Relaxed structures from a DFT study of randomly placed Rh atoms on W sites in W (Im-3m); 12.0 per 100 lattice sites

They can include metastable forms, forms that only their symmetry keeps from distorting, and reference structures, such as a clean host or a free molecule. Many lattices were held, and may come from another functional. Learned potentials proposed many of the starting structures, and made any amorphous part.

A periodic cell (24 Rh and 176 W atoms), relaxed in PBEsol with the lattice free:
200
Lattice="-3.1266 -6.2725 -12.5342 3.1307 -12.5418 6.2644 -14.082 -1.5645 4.7016" pbc="T T T"
W -3.17 -6.307 -12.495
W -4.698 -7.845 -10.989
W -6.246 -9.403 -9.395
W -3.125 -9.398 -9.421
W -6.235 -6.26 -9.402
W -3.131 -6.24 -9.386
Rh -1.747 -14.137 -7.936
W -7.795 -10.996 -7.853
W -1.593 -10.962 -7.864
W -4.689 -10.992 -7.832
W -10.944 -10.887 -7.796
W -14.065 -7.853 -7.842
Rh -1.568 -7.906 -7.816
W -10.974 -7.824 -7.841
W -7.788 -7.824 -7.85
W -4.646 -7.848 -7.834
W -4.679 -4.707 -7.828
W -9.436 -12.556 -6.311
W -6.282 -12.523 -6.283
W -6.283 -9.405 -6.271
W -12.566 -6.275 -6.303
W -9.388 -6.312 -6.261
W -6.232 -6.276 -6.259
W -6.297 -15.702 -6.242
W -3.125 -15.685 -6.239
W -3.08 -12.508 -6.238
W -15.642 -9.36 -6.234
W -12.497 -9.42 -6.239
W -3.134 -9.415 -6.239
Rh -9.312 -9.34 -6.233
W -3.089 -6.246 -6.208
W -1.482 -7.868 -4.757
W -7.755 -17.308 -4.662
W -4.681 -17.247 -4.689
W -1.505 -17.233 -4.705
W -14.078 -14.11 -4.659
W -10.992 -14.097 -4.677
W -7.795 -14.066 -4.747
W -4.683 -14.098 -4.74
W -1.57 -14.094 -4.717
W -14.059 -10.995 -4.714
W -10.957 -10.979 -4.69
W -7.818 -10.985 -4.701
W -4.689 -10.971 -4.693
W -1.562 -10.986 -4.707
W -14.065 -7.837 -4.67
W -10.984 -7.829 -4.682
W -7.789 -7.798 -4.663
W -4.669 -7.832 -4.712
W -7.795 -4.704 -4.711
W -4.687 -4.696 -4.703
W -1.596 -4.67 -4.696
Rh -9.318 -15.659 -3.289
W -9.417 -18.779 -3.177
W -12.504 -15.723 -3.151
W -9.387 -12.575 -3.173
W -12.51 -12.522 -3.199
W -9.405 -9.397 -3.169
W -15.662 -6.298 -3.161
W -12.488 -6.245 -3.17
W -6.249 -18.831 -3.13
W -6.281 -15.67 -3.126
W -3.142 -15.677 -3.14
W -0.015 -15.613 -3.123
W -6.235 -12.541 -3.13
W -3.087 -12.534 -3.111
W -0.022 -9.535 -3.145
W -12.572 -9.429 -3.093
W -6.27 -9.4 -3.139
W -3.128 -9.363 -3.127
W -6.215 -6.251 -3.103
W -9.372 -6.239 -3.126
W -3.166 -3.177 -3.146
W -6.303 -3.09 -3.126
Rh 0.026 -12.559 -2.955
Rh -3.13 -6.341 -2.982
Rh -14.064 -14.103 -1.67
W -7.815 -17.261 -1.553
W -10.926 -17.196 -1.585
W -4.692 -17.245 -1.563
W -14.129 -17.122 -1.591
W -10.998 -14.092 -1.566
W -7.831 -14.101 -1.569
W -4.706 -14.112 -1.579
W -1.602 -14.137 -1.559
W -14.064 -11.054 -1.573
W -10.959 -10.985 -1.586
W -7.836 -10.973 -1.576
W -4.695 -10.97 -1.563
W -1.457 -7.878 -1.595
Rh -14.012 -7.754 -1.607
W -10.993 -7.843 -1.572
W -7.846 -7.84 -1.559
W -14.063 -4.729 -1.558
W -4.708 -4.677 -1.551
W -1.52 -4.629 -1.584
Rh -1.571 -1.55 -1.637
W -1.585 -10.95 -1.546
W -4.732 -7.87 -1.544
W -10.978 -4.739 -1.535
W -7.812 -4.703 -1.55
Rh 0.056 -12.56 -0.174
Rh -12.533 -18.759 -0.144
Rh -3.069 -6.321 -0.139
W -12.503 -15.729 -0.017
W -9.382 -15.67 -0.037
W -6.261 -15.691 0.024
W -3.134 -15.673 0.013
W 0.026 -15.648 -0.008
W -12.511 -12.558 -0.005
W -9.396 -12.55 -0.022
W -6.24 -12.539 0.014
W -3.094 -12.527 0.032
W -9.438 -9.413 -0.026
W -6.274 -9.41 0.011
W -3.112 -9.357 -0.004
W 0.051 -9.442 0.02
W -12.517 -6.315 0.033
W -9.379 -6.259 0.028
W -6.242 -6.271 0.03
W -0.032 -6.281 0.001
W -3.135 -3.181 0.011
W -9.406 -3.107 -0.03
W -6.266 -3.122 0.009
W 0.017 -3.147 0.01
Rh -12.535 -9.471 0.112
W -7.827 -17.263 1.534
W -7.832 -14.091 1.548
W -4.699 -14.089 1.547
W -1.574 -10.959 1.547
W -7.83 -7.852 1.55
W -14.147 -7.805 1.547
W -10.938 -17.253 1.568
W -10.99 -14.111 1.565
W -1.547 -14.126 1.554
W 1.564 -14.12 1.612
W -10.9 -10.982 1.581
W -7.824 -10.968 1.561
W -4.694 -10.954 1.557
W 1.55 -10.989 1.598
W -1.543 -7.855 1.612
W -10.928 -7.807 1.558
W -4.697 -7.829 1.576
W -14.047 -4.711 1.556
W -10.943 -4.689 1.589
W -7.821 -4.689 1.563
W -4.709 -4.696 1.572
W -1.57 -4.685 1.556
W -7.837 -1.581 1.567
W -4.691 -1.567 1.564
Rh -12.572 -9.407 2.983
W -12.447 -15.73 3.137
W -9.339 -15.676 3.12
Rh -6.305 -15.74 3.125
W -9.357 -12.554 3.12
W -12.445 -12.459 3.12
W -0.067 -12.525 3.101
W -9.405 -9.368 3.099
W -3.139 -9.437 3.119
W 0.002 -9.446 3.101
W -12.472 -6.29 3.14
W -3.172 -6.252 3.069
W -0.03 -6.208 3.092
W -12.57 -3.101 3.141
W -9.394 -3.148 3.128
W -6.218 -12.55 3.167
Rh -3.108 -12.562 3.201
W -6.261 -9.404 3.17
Rh -6.471 -6.292 3.2
W -6.253 -3.147 3.171
Rh -9.264 -6.278 3.302
W -10.974 -14.104 4.686
W -7.843 -14.102 4.701
W -4.693 -14.135 4.742
W -1.512 -14.12 4.722
W -7.881 -10.965 4.674
W 1.598 -10.981 4.712
W -4.685 -10.922 4.676
W -1.53 -10.914 4.727
W -7.802 -7.951 4.728
W -10.999 -7.935 4.718
W -4.643 -7.833 4.685
Rh -1.501 -7.813 4.706
W -10.973 -4.67 4.693
Rh -10.926 -10.917 4.773
Rh -9.39 -6.299 6.049
W -3.144 -12.546 6.221
W -12.464 -6.265 6.25
W -9.391 -15.68 6.262
W -9.355 -12.553 6.269
W -0.014 -12.532 6.269
Rh -6.25 -12.378 6.251
W -12.553 -9.388 6.301
W -9.356 -9.356 6.306
Rh -6.24 -9.537 6.445
W -10.934 -14.073 7.786
W -7.824 -14.117 7.846
W -10.929 -10.97 7.785
W -7.915 -10.996 7.842
Rh -9.453 -12.544 9.634

A periodic cell (24 Rh and 176 W atoms), relaxed in PBEsol with the lattice free:
200
Lattice="-0.005 -6.2479 -12.5404 -12.5369 -6.2565 3.1345 -6.2618 12.4975 -6.2735" pbc="T T T"
Rh -7.846 4.656 -17.272
W -15.671 0.029 -15.673
W -12.541 0.024 -15.66
W -9.37 0.017 -15.681
W -12.567 3.146 -15.681
W -6.223 3.096 -15.652
W -9.429 3.113 -15.622
W -6.259 6.26 -15.627
W -7.84 4.702 -14.185
W -17.291 -1.555 -14.124
W -10.96 -1.581 -14.127
W -4.691 -1.565 -14.077
W -14.083 -1.545 -14.132
W -7.845 -1.546 -14.091
W -17.257 1.537 -14.096
W -10.99 1.547 -14.123
W -4.716 1.541 -14.1
W -14.094 1.562 -14.09
W -7.82 1.564 -14.119
W -4.718 4.688 -14.127
W -10.99 4.754 -14.119
W -6.278 -3.166 -12.555
Rh -15.626 -3.139 -12.595
W -15.658 3.127 -12.581
Rh -9.435 3.139 -12.562
W -12.54 -6.253 -12.533
W -15.656 -6.224 -12.544
W -0.008 -6.242 -12.54
W -12.557 -3.134 -12.548
W -9.394 -3.137 -12.509
W -3.138 -3.132 -12.531
W -15.663 -0.043 -12.543
W -12.537 -0.005 -12.531
W -9.415 0.046 -12.545
W -6.265 -0.005 -12.529
W -3.131 0 -12.54
W -12.504 3.136 -12.545
W -6.311 3.162 -12.539
W -9.341 6.205 -12.54
Rh -6.269 6.282 -12.52
W -6.237 9.32 -12.518
W -14.109 -7.812 -10.957
W -10.991 -7.786 -11.008
W -4.675 -7.821 -10.956
W -10.955 -4.712 -11.001
W -7.827 -4.746 -11.009
W -1.572 -4.719 -10.979
W -10.965 -1.55 -10.997
W -7.844 -1.516 -11.001
W -17.236 1.572 -10.992
W -14.114 1.563 -10.977
W -10.976 1.559 -10.967
W -7.807 1.554 -10.97
W -4.679 1.559 -10.966
W -4.66 4.653 -10.965
W -7.85 7.83 -10.968
W -7.792 -7.779 -10.894
W -14.094 -4.686 -10.91
W -4.693 -4.689 -10.941
W -14.089 -1.558 -10.923
W -4.695 -1.571 -10.928
W -1.575 -1.551 -10.945
W -14.118 4.715 -10.929
W -10.996 4.722 -10.949
W -7.826 4.683 -10.942
W -15.731 -3.118 -9.501
Rh -6.499 -3.114 -9.518
W -9.383 3.099 -9.475
W -12.511 -9.375 -9.41
Rh -9.431 -9.406 -9.416
W -12.523 -6.259 -9.407
W -9.4 -6.244 -9.399
W -6.283 -6.207 -9.435
W -3.147 -6.233 -9.394
W -12.441 -3.12 -9.45
Rh -9.308 -3.126 -9.403
W -3.182 -3.124 -9.416
W -15.715 0.015 -9.426
W -12.542 0.015 -9.391
W -9.401 -0.045 -9.389
W -6.291 -0.043 -9.364
W -3.163 -0.018 -9.402
W -15.679 3.13 -9.424
W -12.551 3.119 -9.442
W -6.266 3.103 -9.397
W -3.157 3.108 -9.381
W -6.252 6.245 -9.438
W -9.375 6.261 -9.398
W -12.546 6.359 -9.449
W -6.253 9.375 -9.415
Rh -11.033 4.651 -7.975
W -10.995 -4.683 -7.856
W -1.621 -4.622 -7.869
Rh -14.131 -4.521 -7.874
Rh -14.122 -1.701 -7.856
Rh -4.708 -1.735 -7.862
W -7.865 1.576 -7.85
W -7.859 4.66 -7.856
Rh -14.104 4.757 -7.87
W -7.826 7.811 -7.853
W -10.989 -7.787 -7.826
W -7.832 -7.78 -7.802
W -7.783 -4.68 -7.767
Rh -4.737 -4.614 -7.773
W -7.826 -1.557 -7.759
Rh -1.436 -1.557 -7.835
W -11.002 -1.532 -7.812
W -4.725 1.504 -7.836
W -17.203 1.572 -7.823
W -14.098 1.573 -7.849
W -10.976 1.614 -7.847
W -17.185 4.71 -7.838
W -4.717 4.669 -7.829
W -10.982 7.751 -7.843
W -4.7 7.799 -7.837
W -12.53 -9.405 -6.293
W -12.544 -6.237 -6.313
W -9.407 -6.24 -6.272
W -6.268 -6.247 -6.251
W -9.433 -3.134 -6.294
W -3.118 -3.117 -6.25
W -15.666 0.006 -6.278
W -12.53 0.029 -6.279
W -9.396 0.029 -6.272
Rh -6.298 -0.016 -6.257
W -3.188 -0.019 -6.298
W -12.527 3.126 -6.275
W -3.126 3.107 -6.266
W -9.406 3.191 -6.279
W -12.407 6.24 -6.262
Rh -9.365 6.248 -6.274
W -6.303 6.216 -6.282
W -9.425 9.309 -6.282
W -6.246 9.339 -6.284
W -12.511 -3.12 -6.25
W -6.303 -3.079 -6.206
W -15.654 3.144 -6.243
W -6.274 3.08 -6.231
W -15.671 6.312 -6.242
W -11.045 -4.729 -4.771
W -4.69 -4.683 -4.774
W -11.002 -7.818 -4.696
W -14.132 -4.729 -4.731
W -7.842 -4.604 -4.696
W -14.096 -1.583 -4.733
W -4.676 -1.559 -4.748
W -10.942 -1.524 -4.678
W -1.545 -1.547 -4.723
W -7.828 1.508 -4.706
W -4.659 1.538 -4.681
W -14.097 1.567 -4.72
W -10.943 1.61 -4.694
W -17.217 4.681 -4.702
W -14.062 4.699 -4.737
W -7.871 4.67 -4.705
W -4.687 4.684 -4.716
W -14.05 7.785 -4.715
W -10.973 7.795 -4.691
W -7.83 7.843 -4.68
W -4.721 7.79 -4.71
Rh -7.909 -1.62 -4.649
Rh -10.956 4.641 -4.548
W -9.447 -6.169 -3.159
Rh -9.542 -3.279 -3.235
W -12.526 -0.001 -3.169
W -12.533 -6.227 -3.115
W -12.507 -3.143 -3.15
Rh -6.117 -3.077 -3.075
W -3.143 -3.135 -3.136
W -6.246 -0.051 -3.122
W -15.665 -0.007 -3.147
W -9.386 0.038 -3.139
W -3.131 -0.007 -3.15
W -15.655 3.13 -3.1
W -12.541 3.101 -3.12
W -9.318 3.098 -3.09
Rh -6.278 3.145 -3.123
W -3.146 3.137 -3.131
W -6.25 6.195 -3.149
W -8.006 -1.697 -1.761
W -14.087 -4.693 -1.573
W -7.809 -4.749 -1.555
W -14.073 -1.579 -1.581
W -4.621 -1.565 -1.553
Rh -10.972 -1.533 -1.594
W -14.076 1.521 -1.578
W -10.953 1.532 -1.559
W -7.819 1.5 -1.564
W -1.566 1.557 -1.558
W -10.956 -4.616 -1.53
W -1.554 -1.571 -1.545
W -4.686 1.538 -1.542
Rh -6.381 -0.218 -0.167
W -12.539 -6.261 0.002
W -12.529 -3.132 0.012
W -6.299 -3.091 -0.032
W -9.338 -0.079 0.002
W -3.169 0.001 -0.003
Rh -9.283 -3.099 0.152
W -10.991 -4.688 1.562

A periodic cell (24 Rh and 176 W atoms), relaxed in PBEsol with the lattice free:
200
Lattice="-0.0005 12.5034 6.259 -0.003 6.2568 -12.5283 -15.6631 0.0019 -0.0028" pbc="T T T"
W -3.138 6.26 -12.519
Rh -7.84 7.815 -10.989
W -4.739 7.835 -10.963
W -1.565 7.821 -10.946
Rh -14.169 7.865 -10.935
W -10.926 7.851 -10.892
W -12.53 6.247 -9.489
W -0.022 6.228 -9.376
W -9.394 6.257 -9.41
W -6.262 6.304 -9.377
W -3.151 6.261 -9.395
W -12.485 9.435 -9.385
W -3.181 9.373 -9.402
W -0.036 9.389 -9.383
W -9.33 9.468 -9.388
W -15.641 12.514 -9.387
W -12.504 12.513 -9.354
Rh -6.227 9.396 -9.294
W -14.078 4.708 -7.865
W -14.064 7.823 -7.863
W -14.123 10.947 -7.854
Rh -1.606 14.037 -7.894
W -4.697 14.088 -7.881
W -10.971 4.695 -7.818
W -7.836 4.714 -7.834
W -4.706 4.684 -7.828
W -1.594 4.718 -7.827
Rh -10.998 7.752 -7.797
W -7.887 7.812 -7.832
W -4.688 7.812 -7.794
W -1.558 7.835 -7.796
W -10.946 10.909 -7.799
W -7.803 11.004 -7.805
W -1.629 10.99 -7.824
W -14.137 14.1 -7.793
W -10.95 14.099 -7.798
Rh -7.77 14.149 -7.78
Rh -4.644 11.074 -7.725
W -12.588 3.148 -6.256
W -9.404 3.147 -6.257
W -15.652 6.187 -6.282
W -12.558 6.25 -6.261
W -6.264 6.252 -6.26
W -15.642 9.407 -6.302
W -12.549 9.43 -6.255
W -9.393 9.412 -6.271
W -6.282 9.374 -6.309
W -3.167 9.375 -6.267
W -15.633 12.472 -6.262
Rh -12.575 12.477 -6.305
W -9.442 12.498 -6.31
W -12.543 15.603 -6.27
W -9.428 15.671 -6.283
W -6.213 15.664 -6.251
W -0.11 15.669 -6.348
W -0.004 18.738 -6.271
W -9.388 6.245 -6.249
W -3.143 6.237 -6.221
W -6.289 12.523 -6.248
W -3.11 12.599 -6.245
Rh -3.18 15.617 -6.186
Rh -12.436 18.739 -6.239
Rh -1.47 7.896 -4.78
W -4.727 4.623 -4.713
W -14.111 4.705 -4.67
W -10.976 4.693 -4.695
W -7.825 4.677 -4.684
W -1.586 4.705 -4.69
W -14.129 7.831 -4.709
W -10.979 7.834 -4.735
W -7.834 7.817 -4.702
W -4.683 7.811 -4.678
W -4.696 10.927 -4.722
W -1.575 10.921 -4.718
W -14.125 10.959 -4.678
W -10.963 10.983 -4.675
W -7.83 10.966 -4.72
W -4.74 14.04 -4.684
W -7.87 14.098 -4.726
W -1.513 14.067 -4.705
Rh -14.218 14.2 -4.747
W -14.141 17.184 -4.719
W -10.943 17.16 -4.661
W -7.804 17.246 -4.733
W -4.704 17.238 -4.705
W -1.56 17.211 -4.689
Rh -10.893 14.102 -4.569
W -0.001 3.113 -3.172
Rh -3.105 6.285 -3.18
W -6.284 9.398 -3.186
W -12.568 12.519 -3.237
W -3.143 12.48 -3.157
W -3.147 15.621 -3.17
W -12.558 15.677 -3.159
W -12.532 3.119 -3.127
W -9.39 3.117 -3.134
W -6.265 3.087 -3.088
W -3.114 3.165 -3.109
W -6.234 6.233 -3.149
W -0.029 6.236 -3.12
W -12.536 6.263 -3.126
W -9.394 6.259 -3.13
W -3.148 9.346 -3.101
W -12.536 9.398 -3.135
W -9.399 9.38 -3.14
W -0.007 9.375 -3.083
W -9.38 12.479 -3.14
W -6.278 12.506 -3.134
W -0.004 12.484 -3.126
W -6.268 15.648 -3.147
W -0.039 15.637 -3.084
W -9.36 15.68 -3.14
W -4.627 1.478 -1.663
W -1.557 1.544 -1.56
W -10.95 1.584 -1.57
W -14.093 4.673 -1.555
W -10.967 4.702 -1.563
W -7.85 4.7 -1.576
W -4.677 4.726 -1.606
W -14.107 7.81 -1.559
W -10.962 7.831 -1.575
W -7.8 7.81 -1.558
W -1.564 7.796 -1.589
W -14.094 10.949 -1.559
W -7.832 10.927 -1.569
W -4.713 10.905 -1.574
W -1.567 10.922 -1.603
W -10.972 10.989 -1.573
W -14.035 14.042 -1.639
Rh -10.94 14.104 -1.616
W -7.872 14.067 -1.582
W -1.585 14.053 -1.586
W -14.103 1.547 -1.523
W -7.885 1.584 -1.487
W -1.553 4.68 -1.541
Rh -4.789 7.823 -1.53
W -4.716 14.054 -1.542
W -6.24 0.036 -0.05
Rh -6.132 3.086 -0.129
W -3.131 6.278 -0.055
W -12.507 3.072 0.003
W -9.396 3.149 0.006
W -3.17 3.126 -0.01
W -0.026 3.128 -0.032
W -12.522 6.232 0.016
W -9.389 6.245 0.036
W -6.289 6.166 0.008
W -0.008 6.249 0.007
W -12.547 9.387 0.004
W -9.396 9.366 -0.012
W -6.241 9.394 0.002
W -0.03 9.385 0.04
W -3.125 12.44 -0.045
W -12.541 12.513 -0.005
W -9.389 12.491 0.016
W -6.281 12.493 0.009
W -0.003 12.538 -0.002
Rh -15.617 15.603 -0.048
W -6.29 15.622 -0.022
W -3.091 15.639 -0.031
Rh -3.083 9.388 0.077
W -7.764 4.594 1.522
W -4.724 7.804 1.526
W -10.96 14.072 1.533
Rh -4.628 14.056 1.537
W -14.088 4.65 1.564
W -10.956 4.68 1.572
W -4.687 4.69 1.576
W -1.57 4.669 1.573
W -1.552 7.742 1.584
W -14.093 7.776 1.58
W -10.981 7.831 1.568
W -7.815 7.801 1.574
W -10.972 10.943 1.569
W -7.847 10.914 1.559
W -14.088 10.952 1.561
W -4.735 11.005 1.596
W -1.597 10.992 1.557
W -14.089 14.053 1.584
W -7.816 14.075 1.554
W -1.604 14.067 1.57
W -3.18 6.24 3.034
W -3.099 9.343 3.032
Rh -9.39 6.226 3.083
W -6.313 6.212 3.088
W -9.4 9.333 3.11
W -12.561 9.377 3.147
W -6.235 9.37 3.063
Rh -15.652 9.456 3.058
W -15.644 12.48 3.139
W -9.376 12.482 3.136
W -3.073 12.476 3.11
W -12.517 12.49 3.173
Rh -6.366 12.572 3.175
Rh -4.661 10.912 4.618
W -14.117 10.922 4.74
W -10.958 10.916 4.682
W -7.787 10.896 4.699
W -1.657 10.909 4.684
W -9.43 12.487 6.24
